First-principles data

(111) surface of iridium with 25% of its fcc hollows occupied by oxygen in a 2×2 superstructure, F atom (bonded to W, and to Ir of the surface; one of 2 alike) of intact adsorbed WF6, 0.98 nm⁻² coverage
functional: RPBE ΔSCF on r2SCAN+rVV10 geometries
remark: not checked against measurements; partly dissociated, with a bond stretched by over 18%; a bond of the surface opens
chemical shift of the fluorine 1s binding energy relative to fluorine bonded to tungsten in WF6 vapour, corrected by adding the work function of the adsorbate-free surface: -4.54 eV

clean monoclinic HfO2(-111) slab, F atom (in C4F5; bonded to C, and to Hf of the surface) of reacted hexafluorobutadiene (split into C4F5 (on Hf and O) and F (on Hf)), 0.76 nm⁻² coverage
functional: r2SCAN ΔSCF on r2SCAN+rVV10 geometries
remark: not checked against measurements; other products may be lower
F 1s CLS (ref. F bonded to C in C4F6 gas, heavy-neighbour distance 1.35 Å): -0.76 eV
initial-state part of the F 1s shift (relative to F bonded to C in gaseous C4F6, 1.35 Å from its heavy neighbour): 0.98 eV
final-state (screening) part of the F 1s shift (relative to F bonded to C in gaseous C4F6, 1.35 Å from its heavy neighbour): -1.74 eV

amorphous SiO2 with 2.1 OSiMe3 and 2.1 OH per nm², F atom (in F5Mo; bonded to Mo; one of 5 alike) of reacted MoF6 (split into CH3F5Mo (with CH3 from the slab, with no bond to the surface) and F (on Si)), 0.69 nm⁻² coverage
functional: HSE06 ΔSCF on r2SCAN+rVV10 geometries
remark: not checked against measurements; one small patch, and a learned potential made the glass; the surface is metastable, as it has a lower form; other products may be lower; less sure, as electrons probably drifted into a level that the hole pulls down
chemical shift ΔE_b of the fluorine 1s binding energy relative to fluorine bonded to molybdenum in MoF6 vapour: -2.57 eV

pristine Ru(0001), F atom (bonded to C, and to Ru of the surface; F-C 1.41 Å, F-surface Ru 2.41 Å) of intact adsorbed hexafluorobutadiene, 0.99 nm⁻² coverage
functional: r2SCAN ΔSCF on r2SCAN+rVV10 geometries
remark: not checked against measurements
F 1s BE shift (adsorbate-free surface's work function added, ref. C-bound F in C4F6 gas, 1.35 Å from its non-H neighbor): -2.88 eV
initial-state part of the F 1s shift (relative to F bonded to C in gaseous C4F6, 1.35 Å from its heavy neighbour, after adding the adsorbate-free surface's work function): 0.37 eV
final-state (screening) part of the F 1s shift (relative to F bonded to C in gaseous C4F6, 1.35 Å from its heavy neighbour, after adding the adsorbate-free surface's work function): -3.25 eV

fully H-covered Si(111) (one terminal H per top Si), F atom (bonded to Si of the surface; one of 2 alike) of reacted ClF3 (split into ClF (with no bond to the surface) and 2 × F (on Si)), 0.87 nm⁻² coverage
functional: r2SCAN ΔSCF on r2SCAN+rVV10 geometries
remark: not checked against measurements; other products may be lower
F 1s core-level shift vs. the mean of the non-equivalent Cl-bonded F sites in gaseous ClF3: -3.04 eV
initial-state part of the F 1s shift (relative to F bonded to Cl in gaseous ClF3, the mean over its unlike such atoms): -1.57 eV
final-state (screening) part of the F 1s shift (relative to F bonded to Cl in gaseous ClF3, the mean over its unlike such atoms): -1.47 eV

InGaZnO4 in P2/m, Sn on Ga's site next to interstitial F, Ga and Zn ordered in rows, charge 0, atom: F with 1 Sn at 2.03 Å, 2 Zn at 2.04 Å and 6 O at 2.38 to 2.45 Å, part of the defect
functional: HSE06 ΔSCF on r2SCAN geometries
remark: such values missed their lab check, which had only other elements
F 1s core-level shift with respect to F_O in the +1 charge state: -1.48 eV

bare NiSi(010), in the setting Pnma, whose b is the shortest axis, F atom (in C4F6, which has no bond to the surface; bonded to C; F-C 1.34 Å; one of 4 alike) of reacted octafluorocyclobutane (split into C4F6 (with no bond to the surface) and 2 × F (on Si)), coverage 0.89 per nm²
functional: RPBE ΔSCF on r2SCAN+rVV10 geometries
remark: not checked against measurements; the thin slab distorts; the surface is metastable, as it has a lower form; other products may be lower; a charge-transfer final state, so the main line may lie higher
chemical shift of the fluorine 1s binding energy relative to fluorine bonded to carbon in C4F8 vapour, corrected by adding the work function of the adsorbate-free surface: -2.08 eV

Al2O3 (amorphous, 7.2 surface F per nm²), F atom (bonded to Xe) of intact adsorbed XeF2, 0.90 nm⁻² coverage
functional: HSE06 ΔSCF on r2SCAN+rVV10 geometries
remark: not checked against measurements; one small patch, and a learned potential made the glass; the surface is metastable, as it has a lower form; at best metastable, as a reacted form is lower; less sure, as electrons probably drifted into a level that the hole pulls down
chemical shift ΔE_b of the fluorine 1s binding energy relative to fluorine bonded to xenon in XeF2 vapour: 1.02 eV

pristine W(110), F atom (bonded to 3 W of the surface; one of 2 alike) of reacted NF3 (split into N (on W) and 3 × F (on W)), 0.88 nm⁻² coverage
functional: PBEsol ΔSCF on r2SCAN+rVV10 geometries
remark: not checked against measurements; other products may be lower
chemical shift of the fluorine 1s binding energy relative to fluorine bonded to nitrogen in NF3 vapour, corrected by adding the work function of the adsorbate-free surface: -4.77 eV

bare RuAl(110), F atom (bonded to Al and Ru of the surface) of reacted MoF6 (split into F5Mo (on Al and Ru) and F (on Al and Ru)), coverage 1.00 per nm²
functional: r2SCAN ΔSCF on r2SCAN+rVV10 geometries
remark: not checked against measurements; other products may be lower
chemical shift of the fluorine 1s binding energy relative to fluorine bonded to molybdenum in MoF6 vapour, corrected by adding the work function of the adsorbate-free surface: -4.17 eV
initial-state F 1s chemical shift referenced to Mo-bonded F in the free MoF6 molecule, after adding the surface's pre-adsorption work function: -1.62 eV
F 1s core-level shift minus its initial-state part, both relative to F bonded to Mo in gas-phase MoF6 and with the adsorbate-free surface work function added: -2.55 eV

bare monoclinic ZrO2(-111), F atom (bonded to Zr of the surface) of reacted ClF3 (split into ClF (on O and Zr) and 2 × F (on Zr)), coverage 0.75 per nm²
functional: PBEsol ΔSCF on r2SCAN+rVV10 geometries
remark: not checked against measurements; other products may be lower
F 1s core-level shift vs. the mean of the non-equivalent Cl-bonded F sites in gaseous ClF3: -4.42 eV